Substitutional Bi (Al site) at the 1/2⟨110⟩ dislocation of 60° character in Al (space group Fm-3m) (Burgers vector b = 1/2⟨110⟩, ξ = ⟨110⟩, glide on (111), linear defect density of 1 per 8.5 Å) was studied in PBEsol, where its shortest interatomic distance to Bi at the core equals 2.91 Å, its q_Löwdin(Bi) at the dislocation core equals 0.31 e, its distance r from the core center, most stable site equals 1.4 Å and its percentage excess in Voronoi volume at its preferred site in the pristine core equals 7.1 %. Within r2SCAN, substitutional Bi on the Si site at the 90° Shockley partial dislocation in Si (space group Fd-3m) (Burgers vector 1/6⟨112⟩, line along ⟨110⟩, glide plane (111), core structure: glide set, with the double-period reconstruction, one defect per 15.4 Å of line) is found to have a shortest bond length of Bi at the dislocation core in the +1 charge state of 2.65 Å, a Löwdin charge on Bi at the dislocation core in charge state +1 of 0.28 e, a separation between the most favourable binding site and the centre of the dislocation core in charge state +1 of 4.1 Å and an excess Voronoi volume of its most stable site in the clean dislocation core, for charge state +1 of 6.6 %. Within r2SCAN, an extra bismuth atom in CH2-bridged organosilicate glass (SiCOH) with a CH2 bridge fraction of 0.25 (charge state q = 0, lowest-energy site per supercell, averaged over supercells) (remark: this method missed its lab check; the glass is a bond-switching model) is found to have a nearest-neighbor distance of Bi of 2.88 Å.